DFT results

mBEEF gives ScRe2 (space group P63/mmc) a density of states within about 0.4 eV of the Fermi level of 0.694 states/eV per atom. HSE gives CoVSrP₂ (space group I4̄m2, #119) a density of states within about 0.4 eV of the Fermi level of 0.271 states/eV per atom, a spin polarisation near the Fermi level of 15.43 % and a largest spin moment on one atom of 1.577 μB. r²SCAN predicts that a neutral Hf_In center (site 3 of 3) in In₅Hf₄Sc (space group P4/mmm, #123) (40-atom cell) has a mean outward shift of the defect site's first shell of neighbours of -0.023 Å and a largest shift of a host atom of 0.036 Å. r²SCAN gives a Sc_V center (6-fold site) in V₂NbHfO₈ (space group Cm, #8) (1 in 6) a lattice constant a of 12.63 Å, a lattice constant b of 3.871 Å, a lattice constant c of 6.681 Å, a mean distance from the doped site to its 6 nearest neighbours of 2.104 Å and a change in volume per atom of 1.273 %. r²SCAN+SOC predicts that a (010) slab of PdRbCsSe₂ (space group Imm2, #44) (7.6 Å film) (remark: doubtful: it includes the strain energy of another functional's geometry) has a surface energy of 0.39 J/m². r²SCAN gives Ir substituting for Rh in CrFeRh4Ga2 (space group P4/mmm) (1 in 16) a density of states within about 0.4 eV of the Fermi level of 0.451 states/eV per atom, a spin polarisation near the Fermi level of 46.38 %, a net spin moment of the cell of 32.06 μB and a largest spin moment on one atom of 3.452 μB. BEEF-vdW predicts that the (101) surface of Hf4CuZn (space group P4/mcc) (3.9 Å film) (remark: doubtful: it includes the strain energy of another functional's geometry) has a surface energy of 1.82 J/m². HSEsol gives a (100) slab of Ta₈Ti (space group I4/mmm, #139) (9.8 Å film) a calculated band gap of 0.00 eV.